First-principles data

Within harmonic transition-state theory on rev-vdW-DF2, splitting of SiCl4* into SiCl3* and Cl* on Si-terminated RhSi(011) in the MnP structure type, indexed with b < a < c, precovered by 12.6 Si per square nanometre (surface cell area 1.58 nm²) (remark: this method missed its lab check on clean surfaces' barriers; the search may have missed a lower arrangement of the layer; the saddle is mainly another motion than the bond's breaking; may be too fast, as any rise to the separated fragments isn't counted) is found to have a 200 °C forward rate constant, log10(k/s⁻¹) of 7.4, a 300 °C forward rate constant, log10(k/s⁻¹) of 8.3, a 400 °C forward rate constant, log10(k/s⁻¹) of 8.9 and a log10 of the reactive sticking coefficient at 300 °C of -3.9. F-doped rutile GeO2 (P42/mnm) with 3.12% of the O sites substituted (2.2×10²¹ cm⁻³) (periodically repeated neutral dopants, lattice constants fixed at the undoped r2SCAN values, no SOC) was studied in r²SCAN (remark: not checked against measurements), where its band velocity renormalization v/v_undoped at the Fermi surface (corrected for Brillouin-zone folding) equals 0.99, its band-unfolding weight on the Fermi surface equals 97 %, its F contribution to the band at the Fermi level equals 1.3 % and its site-projected band weight at the Fermi surface (replaced atom, before doping) equals 1.5 %. Within HSE06 ΔSCF on r2SCAN+rVV10 geometries, a C atom (bonded to 3 H and N; one of 8 alike) of intact adsorbed Hf(NMe2)4 on hydroxylated anatase TiO2(001) surface (4.7 terminal OH/nm²) (areal coverage of 0.78 per square nanometer) (remark: its lab check passed, but had no case like this; the real surface's full reconstruction is left out; at best metastable, as a reacted form is lower) is found to have an EB(C 1s) (adsorbate-free surface E_vac = 0, calibrated to one experimental line) of 290.86 eV. The Li_Al-V_N associate in AlN (aluminum nitride) (charge -2, spin 1/2, about Cs symmetry, nucleus: N with 3 Al at 1.83 Å and 1 Li at 2.02 Å, 4.87 Å from the atom with the most spin) was studied in r2SCAN on HSE06 geometries, where its ¹⁴N quadrupole coupling constant e²qQ/h equals -0.47 MHz and its ∫(ρ↑ − ρ↓) dV over the atom's Voronoi cell equals 0.006 electrons. Sc on Hf's site next to interstitial Cu in monoclinic HfO2 (P21/c) (charge -1, spin 1/2, about C1 symmetry, nucleus: O with 1 Cu at 1.94 Å, 2 Hf at 2.09 to 2.13 Å and 1 Sc at 2.14 Å, 1.94 Å from the atom with the most spin) was studied in HSE06 (remark: this charge is never the stable one), where its smallest-magnitude principal value of the ¹⁷O hyperfine tensor equals -13.3 MHz, its intermediate-magnitude principal value of the ¹⁷O hyperfine tensor equals -13.7 MHz, its ¹⁷O A-tensor eigenvalue of largest magnitude equals -47.0 MHz and its core-polarisation term of the isotropic ¹⁷O HFCC equals 8.98 MHz. Within r2SCAN+rVV10, the reaction Ta-N + H2S → Ta-SH + H-N of one molecule with one Ta-N bond in non-crystalline Ta3N5 (one representative bond of length 2.09 Å between the attacked Ta (bound to 5 N) and the departing N (bound to 4 Ta, at 97°, 99° and 148° to the bond)) (remark: this method missed its lab check on reaction energies; a learned potential made the glass; other bonds change too; the search is unsure in glasses with a metal; the attacked bond doesn't fully break) is found to have a change in Gibbs free energy on reaction at 1 bar per gaseous species and 25 °C of 1.95 eV, a change in Gibbs free energy on reaction at 1 bar per gaseous species and 400 °C of 2.62 eV and a change in Gibbs free energy on reaction at 1 bar per gaseous species and 900 °C of 3.47 eV. an unsupported 6-cation-layer (100) slab cleaved from ferroelectric o-Hf0.5Zr0.5O2 (Pca21) (c-axis polar, Hf and Zr planes alternating, (1×2) cell, no adsorbates, 2 Sc substituted for Hf and 1 O vacancy in each 51 Å² cell, dopants in the first cation layer at the face of lower vacuum level before doping) was studied in r2SCAN on r2SCAN+rVV10 geometries (remark: the same calculation in r2SCAN+rVV10 missed its lab check; the doped film is only metastable with the dopants in the middle; includes a rearrangement of a face with the dopants in the middle), where its segregation energy relative to the film midplane, with E_seg < 0 meaning segregation is favourable equals -0.597 eV per Sc. Within HSE06, Al on Ge's site next to F on O's site in alpha-quartz GeO2 (P3121) (charge +1, spin 1/2, about C1 symmetry, nucleus: Al with 3 O at 1.68 to 1.82 Å and 1 F at 1.77 Å, part of the defect, 1.82 Å from the atom with the most spin) (remark: HSE06, which gave the structure, may spread the hole too far; the isotropic part lacks core polarization) is found to have a ²⁷Al principal hyperfine constant Aii (smallest in magnitude) of -27.9 MHz, an intermediate-magnitude principal value of the ²⁷Al hyperfine tensor of -30.7 MHz and a ²⁷Al principal hyperfine constant Aii (largest in magnitude) of -31.7 MHz. wurtzite AlN containing 8.33 at.% yttrium relative to total cations ((0001) film under 0% biaxial strain, one quasirandom Al44Y4N48 supercell, lowest of the unconstrained polarization-reversal paths found, 48 f.u. reversed) was studied in LDA (remark: not checked against measurements), where its activation barrier for ferroelectric switching equals 76.8 meV per formula unit. Within r²SCAN, near-interface Sn_Zn in an a-Al2O3/a-InGaZn4O7 stack (2.7 Å into the amorphous InGaZn4O7 from interface 2, at a site bonded to 4 O, Fermi level at the VBM of amorphous InGaZn4O7, against grey Sn and hcp Zn) (remark: one site in one model; not checked against measurements) is found to have a defect formation energy in charge state +2 of -1.61 eV and a defect formation energy in charge state +1 of 0.51 eV. The Mg_Si-P_Si associate in α-quartz silica (lowest-energy structure taken separately for each charge) was studied in HSE06 (remark: not checked against measurements), where its ΔE_form at ε_vol = -1.5% (hydrostatic), q = -1, EF at VBM equals 29 meV, its ΔE_form at ε_vol = +1.5% (hydrostatic), q = -1, EF at VBM equals -30 meV, its strain-induced shift in formation energy under -2% in-plane biaxial strain on (001), q = -1, EF = E_VBM equals 95 meV, its strain-induced shift in formation energy under +2% in-plane biaxial strain on (001), q = -1, EF = E_VBM equals -114 meV, its change in defect formation energy at -1% strain under uniaxial stress along [100] for charge state -1, most favorable orientation, Fermi level at the VBM equals -24 meV and its change in defect formation energy at +1% strain under uniaxial stress along [100] for charge state -1, most favorable orientation, Fermi level at the VBM equals -69 meV. Within HSE06, Pt_i in c-indium oxide (remark: a lower state may be missing; spin-orbit coupling matters here, and is left out; less sure for a partly filled d or f shell; the host's gap may be too narrow; this method missed its lab check) is found to have a (2+/4+) defect level above the top of the valence band of 1.27 eV and a (2+/4+) defect level below the bottom of the conduction band of 1.34 eV. Within r2SCAN+rVV10, the band of the symmetric Si-C stretch of CH3 bonded to Si (one mode per cell) at the reacting site after the step O-H* + SiMe3(NMe2) → O-SiMe3* + HNMe2 on amorphous InGaZnO4 with 6.9 OH/nm² (cell area 1.2 nm²) (remark: one small patch, and a learned potential made the glass; the product may have lower forms) is found to have an average interatomic distance in the bonds that stretch of 1.870 angstrom, a bond-projected interatomic force constant in Cartesian coordinates of 14.5 eV/Å² and a contribution of the assigned motion to the band of 76 %. the gas-phase dissociative ionization e⁻ + CoCp(chd) → Co(chd)⁺ + Cp + 2 e⁻ (chd: 1,3-cyclohexadiene) was studied in PBE0-D3(BJ)//ωB97X-D3(BJ) (remark: not checked against measurements), where its thermochemical reaction threshold ΔE(0 K) equals 9.81 eV. one He atom on free-standing monolayer 1H-MoSe2 with O in place of one Se of the upper face (at the maximum of the minimum-energy path through the sheet) was studied in r2SCAN+rVV10, where its highest harmonic wavenumber of the guest with the sheet frozen equals 791 cm-1, its harmonic frequency of the adsorbate's 2nd highest mode (frozen substrate) equals 649 cm-1 and its real wavenumber along the path with the sheet held still equals 130 cm-1. Within PBEsol ΔSCF on r2SCAN+rVV10 geometries, a C atom (bonded to 3 H and N, and to W of the surface) of intact adsorbed Ta(NMe2)5 on bare W(110) (coverage 0.88 per nm²) (remark: its lab check passed, but had no case like this; partly dissociated, with a bond stretched by over 18%; at best metastable, as a reacted form is lower) is found to have a C 1s core-level binding energy relative to EF (calibrated against one experimental peak) of 285.29 eV. An N atom (in C3H10NSi; bonded to H and Si, and to Ti of the surface) of the adsorbed product of the step SiMe3(NHSiMe3) → SiMe3* + NHSiMe3* on bare TiN(100) (coverage 0.86 per nm²) was studied in PBEsol ΔSCF on r2SCAN+rVV10 geometries (remark: not checked against measurements; the program warned about the relaxation's electronic state; the product may have lower forms; the hole is probably overscreened in this small cell), where its core-level N 1s binding-energy shift (relative to N bonded to H and 2 Si in gaseous SiMe3(NHSiMe3), after adding the adsorbate-free surface's work function) equals -3.00 eV. A Cl atom (bonded to Cl) of intact adsorbed Cl2 on clean (110) surface of GaAs (areal coverage of 0.74 per square nanometer) was studied in r2SCAN ΔSCF on r2SCAN+rVV10 geometries (remark: not checked against measurements; at best metastable, as a reacted form is lower; less sure, as electrons probably drifted into a level that the hole pulls down), where its Cl 2p3/2 core-level shift (CLS) from Cl bonded to Cl in the free Cl2 molecule equals -6.38 eV and its final-state relaxation contribution to the Cl 2p3/2 chemical shift referenced to Cl bonded to Cl in the free Cl2 molecule equals -4.23 eV. GeTe (germanium telluride) (R3m) (polar rhombohedral structure, in compression along [0001], other stresses relaxed) was studied in PBEsol (remark: past the first instability in r2SCAN), where its true stress in compression at 8% strain equals 3.77 GPa, its true stress in compression at 10% strain equals 4.55 GPa, its true stress in compression at 11% strain equals 4.80 GPa and its true stress in compression at 12% strain equals 4.86 GPa. Within HSE06 on r2SCAN geometries, a Ga atom (bonded to 4 O; 3.55 Å from the defect) at interstitial H (charge +1; as a hydroxyl; nearest metals Ga at 2.2 Å, Zn at 2.3 Å, Zn at 2.3 Å, Zn at 2.7 Å and Zn at 2.8 Å) in amorphous In-Ga-Zn oxide (In:Ga:Zn = 1:3:6) (remark: such values missed their lab check; a learned potential made the glass; includes a lasting rearrangement of the glass) is found to have a nuclear quadrupole coupling constant C_Q of ⁷¹Ga of 17.8 MHz. the reaction Al(Me-amd)(C2H5)* → Al(Me-amd)* + C2H5* on Al-terminated NiAl(100) (Me-amd: N,N'-dimethylacetamidinate) was studied in rev-vdW-DF2 (remark: this method missed its lab check; the barrier may be too low, as DFT didn't follow the whole path), where its ETS − EIS, with the adsorbed reactant as initial state equals 1.05 eV. Within harmonic transition-state theory on optB88-vdW//rev-vdW-DF2, the surface reaction Ru(CH3C(CH2)CH3)Cl3(ads) → RuCl3(ads) + CH3C(CH2)CH3(ads) on RuAl(110) with mixed Al/Ru termination (remark: the same calculation in rev-vdW-DF2 missed its lab check on barriers; the barrier may be far too high, as the path may not begin at the reactant's lowest pose) is found to have a 200 °C forward rate constant, log10(k/s⁻¹) of 9.7, a 300 °C forward rate constant, log10(k/s⁻¹) of 10.4, a 400 °C forward rate constant, log10(k/s⁻¹) of 10.9 and a base-10 logarithm of the per-site reverse rate constant in s⁻¹ at 300 °C and unit coverages of 10.9. the MoOCl4 + PH3 → MoO(PH2)Cl3 + HCl TS (protolysis, gas phase) (singlet pathway) was studied in ωB97X-D3(BJ), where its modulus of the imaginary frequency ω‡ equals 992 cm-1 and its sum of Hirshfeld charges on the atoms of the first reactant equals -0.15 e. The Si_Y-V_O associate in cubic yttrium oxide (Ia-3) (charge +2, C1 symmetry, local vibrational mode: the highest of 4) was studied in r²SCAN (remark: its lab check passed, but had no case like this), where its Δω_harm (²⁸Si→³⁰Si at defect Si) equals -11.5 cm-1.